rhombohedral Cd5Cu3Cs4Sb15 [R3] was studied in r2SCAN+rVV10, where its net magnetic moment μ equals 0.00 μB per atom.